When a N_Si-Sn_Si pair in Si (charge 0, spin 1/2, about C3v symmetry, nucleus: Si with 4 Si at 2.35 to 2.36 Å, 7.78 Å from the atom with the most spin, mean of 3 alike) is calculated with DD-PBE0 on HSE06 geometries, the atomic spin population (Voronoi partitioning) is 0.007 electrons.
When a Cu_i center in baddeleyite-type HfO2 (charge 0, spin 1/2, about C1 symmetry, nucleus: Hf with 7 O at 2.08 to 2.26 Å and 1 Cu at 2.70 Å, 2.7 Å from the atom with the most spin) is calculated with r²SCAN on HSE06 geometries (remark: this charge is never the stable one), the atomic spin population (Voronoi partitioning) is 0.100 electrons.
When a C_O-N_O pair in alpha-quartz SiO2 (charge 0, spin 1/2, about C1 symmetry, nucleus: Si with 3 O at 1.62 to 1.64 Å and 1 C at 1.86 Å, 1.86 Å from the atom with the most spin) is calculated with HSE06, the atomic spin population (Voronoi partitioning) is 0.021 electrons, the PAW-sphere s spin population of the atom is -0.005 electrons, the p-projected spin magnetization within the atom's PAW sphere is -0.004 electrons and the d contribution to the site's PAW-sphere spin magnetisation is 0.009 electrons.
We ran PBEsol on HSE06 geometries on a Si_C-H_i pair in 4H-SiC (4H polytype, charge 0, spin 1/2, on the hexagonal site of C, about Cs symmetry, nucleus: Si with 1 H at 1.84 Å, 3 C at 1.87 to 1.88 Å and 1 Si at 2.18 Å, 1.84 Å from the atom with the most spin) (remark: this charge is never the stable one) and found that its atomic spin population (Voronoi partitioning) is 0.086 electrons.
When P on Si's site next to P on Si's site in β-Si3N4 (space group P63/m) (charge +1, spin 1/2, about C1 symmetry, nucleus: Si with 4 N at 1.72 to 1.76 Å, 3.02 Å from the atom with the most spin) is calculated with PBEsol on HSE06 geometries (remark: this charge is never the stable one), the atomic spin population (Voronoi partitioning) is 0.009 electrons.
When a P_O center in ZnGaInO4 (space group P2/m) (Ga and Zn ordered in rows, charge 0, spin 1/2, on the O site with 2 Ga and 2 Zn at a mean 2.03 Å, about Cs symmetry, nucleus: P with 2 Ga at 2.21 Å and 2 Zn at 2.22 to 2.42 Å, part of the defect and with the most spin) is calculated with HSE06 (remark: this charge is never the stable one), the atomic spin population (Voronoi partitioning) is 0.582 electrons, the PAW-sphere s spin population of the atom is 0.016 electrons and the p-projected spin magnetization within the atom's PAW sphere is 0.356 electrons.
When a V_O center in sinoite (Si2N2O) (charge +1, spin 1/2, about Cs symmetry, nucleus: Si with 3 N at 1.69 to 1.70 Å, with the most spin, mean of 2 alike) is calculated with PBEsol on HSE06 geometries (remark: this charge is never the stable one), the atomic spin population (Voronoi partitioning) is 0.286 electrons.